Computed values

hexagonal La3Ag in #194, under 3 GPa pressure by r2SCAN -> near-Fermi-level density of states (DOS, window half-width ≈ 0.2 eV) 1.000 states/eV per atom
rhombohedral Sb in R-3m, +1% uniaxial strain along [11-20] by LDA (remark: doubtful) -> near-Fermi-level density of states (DOS, window half-width ≈ 0.2 eV) 0.061 states/eV per atom
AgScTe2 in P4/mmm, at 1 GPa by PBE -> near-Fermi-level density of states (DOS, window half-width ≈ 0.2 eV) 0.425 states/eV per atom, ⟨v_F⟩ 4.823 10⁵ m/s
tetragonal RhCuAl2 in #123 by LDA -> near-Fermi-level density of states (DOS, window half-width ≈ 0.2 eV) 0.306 states/eV per atom, ⟨v_F⟩ 7.234 10⁵ m/s
tetragonal GdCuSb2 in #129, (100) plane strained biaxially by -0.5% by PBE -> near-Fermi-level density of states (DOS, window half-width ≈ 0.2 eV) 0.371 states/eV per atom, spin polarization near E_F -14.90 %, largest single-site spin moment (m_max) 6.743 μB, E_strain 0.459 meV atom⁻¹, mean in-plane stress σ_∥ (positive = tensile) -0.536 GPa
trigonal RhPt2 in #164 by r2SCAN+rVV10 -> near-Fermi-level density of states (DOS, window half-width ≈ 0.2 eV) 1.724 states/eV per atom, ⟨v_F⟩ 3.859 10⁵ m/s
monoclinic W3Co3SnGeSi2 in #6 by WC -> near-Fermi-level density of states (DOS, window half-width ≈ 0.2 eV) 0.635 states/eV per atom
MnTe in P63/mmc, at 1 GPa by vdW-DF (remark: doubtful) -> near-Fermi-level density of states (DOS, window half-width ≈ 0.2 eV) 0.229 states/eV per atom
NiHgAsBr in P3m1 by LDA -> near-Fermi-level density of states (DOS, window half-width ≈ 0.2 eV) 0.295 states/eV per atom, ⟨v_F⟩ 5.983 10⁵ m/s
trigonal MoTi2N3 in #164, at the lattice parameters of HfTi2N3 by LDA -> near-Fermi-level density of states (DOS, window half-width ≈ 0.2 eV) 0.597 states/eV per atom
trigonal HfSi3C2Ge2 in #156 by PBEsol -> near-Fermi-level density of states (DOS, window half-width ≈ 0.2 eV) 0.346 states/eV per atom
VTiTaC3 in I4mm, -1.6% biaxial strain in the (001) plane by PBE -> near-Fermi-level density of states (DOS, window half-width ≈ 0.2 eV) 0.427 states/eV per atom, E_strain 11.85 meV atom⁻¹, mean in-plane stress σ_∥ (positive = tensile) -12.26 GPa
hexagonal TaSi in #194, under 1.5 GPa pressure by LDA -> near-Fermi-level density of states (DOS, window half-width ≈ 0.2 eV) 0.808 states/eV per atom
ordered GeS0.5Se1.5, 2D form by LDA -> near-Fermi-level density of states (DOS, window half-width ≈ 0.2 eV) 0.287 states/eV per atom
Co2FeZn in P4/mmm by PBEsol -> near-Fermi-level density of states (DOS, window half-width ≈ 0.2 eV) 0.653 states/eV per atom, ⟨v_F⟩ 2.674 10⁵ m/s, spin polarization near E_F -30.81 %, largest single-site spin moment (m_max) 2.611 μB
tetragonal CdCo4O5 in #119 by r2SCAN -> near-Fermi-level density of states (DOS, window half-width ≈ 0.2 eV) 0.236 states/eV per atom, spin polarization near E_F -84.82 %, largest single-site spin moment (m_max) 2.632 μB